DFT results

When NdPt2 (Fd-3m) is calculated with B3LYP, the a-axis lattice constant is 7.873 Å. In the lab, NdPt2 (Fd-3m) shows a = 7.694 Å (C15 Cu2Mg type).